With DD-PBE0 on HSE06 geometries, we obtain for a substitutional As atom adjacent to a C self-interstitial in cubic diamond (C) (charge +2, spin 1/2, about Cs symmetry, nucleus: C with 3 C at 1.40 to 1.49 Å and 1 As at 1.82 Å, 2.15 Å from the atom with the most spin) an isotropic ¹³C hyperfine coupling a of 77.2 MHz, an axial ¹³C hyperfine coupling b (A∥ = a + 2b) of 11.1 MHz and a net spin on the atom (in its Voronoi cell) of 0.086 electrons. Calculations on substitutional Ir on the Si site in 4H-SiC (4H polytype, charge 0, spin 1/2, on the hexagonal site of Si, about Cs symmetry, nucleus: C with 3 Si at 1.84 to 1.86 Å and 1 Ir at 2.05 Å, 2.05 Å from the atom with the most spin) with r2SCAN on HSE06 geometries (remark: in a test radical the isotropic part was over 25% off the all-electron value) yield an isotropic ¹³C hyperfine coupling a of 37.2 MHz and an axial ¹³C hyperfine coupling b (A∥ = a + 2b) of 13.3 MHz.